Sr3B2N4 (space group P212121) | r2SCAN meta-GGA | hole effective mass along a 6.2 m₀ | hole effective mass along [010] 7.4 m₀ | hole effective mass along c 18 m₀
W2Ti3O12 (space group Pbcn) | r2SCAN meta-GGA | hole effective mass along c 3.2 m₀ | hole effective mass along [010] 3.3 m₀ | hole effective mass along a 8.0 m₀
Ca5GeBr12 (space group C2/m) | r2SCAN+rVV10 | hole band mass in a direction inclined at 9° to [100] 4.2 m₀ | hole effective mass along [010] 4.3 m₀ | hole eff. mass (9° from ab-plane normal) 12 m₀
C4H10INO (space group P21/c) | r2SCAN+rVV10 | hole effective mass perpendicular to the bc plane 8.6 m₀ | hole effective mass along [010] 22 m₀ | hole effective mass along c 40 m₀
Pb4B2O10S (space group P21/c) | r2SCAN meta-GGA | hole band mass in a direction inclined at 5° to [001] 1.4 m₀ | valence-band hole effective mass at an angle of 5° to the reciprocal axis a* 2.8 m₀ | hole effective mass along [010] 24 m₀
MgBiO3 (space group R3) | r2SCAN meta-GGA | mh (∥ ab) 4.6 m₀ | hole effective mass along c 1.8 m₀
CaBaB2O5 (space group P21/c) | r2SCAN meta-GGA | hole eff. mass (7° from ab-plane normal) 3.2 m₀ | hole band mass in a direction inclined at 7° to [100] 19 m₀ | hole effective mass along [010] 25 m₀
AlCoAg2F7 (space group P-1) | r2SCAN+U | hole mass mh at 40° off the b-axis 7.1 m₀ | valence-band hole effective mass at an angle of 27° to the reciprocal axis a* 9.6 m₀ | hole band mass in a direction inclined at 31° to [001] 17 m₀
Na3Sn2TaSe6 (space group C2/m) | r2SCAN+rVV10 | hole effective mass along a 0.091 m₀ | hole effective mass along [010] 0.14 m₀ | hole effective mass perpendicular to the ab plane 2.1 m₀
RhAg2NaCl8 (space group P-1) | r2SCAN+rVV10 | effective mass of holes in a direction inclined at 14° to [110] 2.0 m₀ | effective mass of holes in a direction inclined at 5° to [1−11] 2.5 m₀ | effective mass of holes in a direction inclined at 14° to [1−1−1] 6.5 m₀
Ni3VMg2Sb3 (space group Cc) | r2SCAN meta-GGA | effective mass of holes in a direction inclined at 3° to [101] 0.45 m₀ | hole effective mass along [010] 0.81 m₀ | effective mass of holes in a direction inclined at 3° to [10−1] 2.7 m₀
C11H15N5O2 (space group P-1) | r2SCAN+rVV10 | hole band mass in a direction inclined at 4° to [100] 2.8 m₀ | hole effective mass at 13° from the normal to the ac plane 4.5 m₀
MnFrSe2 (space group C2/c) | r2SCAN+rVV10 | hole effective mass along c 0.85 m₀ | hole effective mass along [010] 3.9 m₀ | hole effective mass perpendicular to the bc plane 5.5 m₀
Nb2Ba2TeO10 (space group Pbca) | r2SCAN meta-GGA | hole effective mass along a 6.4 m₀ | hole effective mass along [010] 16 m₀ | hole effective mass along c 21 m₀
ordered Hf0.5Zr0.5O2 (space group P-1) | r2SCAN meta-GGA | hole mass mh at 2° off the b-axis 1.5 m₀ | hole band mass in a direction inclined at 3° to [001] 2.2 m₀ | valence-band hole effective mass at an angle of 2° to the reciprocal axis a* 17 m₀
C7H17EuO11 (space group P-1) | r2SCAN+rVV10 | effective mass of holes in a direction inclined at 12° to [1−10] 29 m₀
AgGdSrTe3 (space group Cmcm) | r2SCAN+rVV10 | hole effective mass along c 0.44 m₀ | hole effective mass along a 0.60 m₀ | hole effective mass along [010] 1.2 m₀
Sn2Ni3Li5O10 (space group P-1) | r2SCAN+U | effective mass of holes in a direction inclined at 10° to [101] 2.0 m₀ | hole effective mass at 16° from the normal to the ac plane 3.0 m₀ | effective mass of holes in a direction inclined at 24° to [10−1] 5.9 m₀
Ba2MnTe2F2 (space group P-4m2) | r2SCAN+rVV10 | mh (∥ ab) 1.1 m₀
ordered MgHf0.5Zr0.5N2 (space group P2/m) | r2SCAN meta-GGA | hole effective mass along c 0.85 m₀ | hole effective mass along [010] 0.86 m₀ | hole effective mass perpendicular to the bc plane 0.90 m₀
KHoC2O6 (space group C2/c) | r2SCAN meta-GGA | effective mass of holes in a direction inclined at 12° to [101] 2.1 m₀ | hole effective mass along [010] 2.7 m₀ | effective hole mass mh parallel to [10−1] 14 m₀
Al2MnTe4 (space group I-42m) | r2SCAN+rVV10 | mh (∥ ab) 0.96 m₀ | hole effective mass along c 1.1 m₀
GdHIBr (space group P63mc) | r2SCAN+rVV10 | mh (∥ ab) 0.95 m₀ | hole effective mass along c 1.6 m₀
TaNa2CsO4 (space group I-42m) | r2SCAN meta-GGA | mh (∥ ab) 2.3 m₀ | hole effective mass along c 4.7 m₀
Fr2BrCl (space group R-3m) | r2SCAN+rVV10 | mh (∥ ab) 4.1 m₀ | hole effective mass along c 4.3 m₀
Fr5ClF4 (space group C2/m) | r2SCAN+rVV10 | hole effective mass along [010] 7.7 m₀ | effective mass of holes in a direction inclined at 7° to [10−1] 14 m₀ | effective mass of holes in a direction inclined at 11° to [101] 23 m₀
CdCl2 (space group P-3m1) | r2SCAN+rVV10 | mh (∥ ab) 2.5 m₀ | hole effective mass along c 1.9 m₀
WZnN2 (space group P63/mmc) | r2SCAN meta-GGA | mh (∥ ab) 0.63 m₀ | hole effective mass along c 0.72 m₀
Cr2Sr2KF11 (space group I4/mmm) | r2SCAN+U | mh (∥ ab) 12 m₀
Ag2CuCoF6 (space group P21/c) | r2SCAN+U | hole effective mass along [010] 1.4 m₀ | hole effective mass along a 1.4 m₀
HgBi4SeS6 (space group C2/m) | r2SCAN+rVV10 | hole effective mass along [010] 0.31 m₀ | hole effective mass along a 0.44 m₀ | hole effective mass perpendicular to the ab plane 3.0 m₀
ordered Cd0.5Zn0.5O (space group Cmc21) | r2SCAN meta-GGA | hole effective mass along a 0.53 m₀ | hole effective mass along c 1.6 m₀ | hole effective mass along [010] 9.0 m₀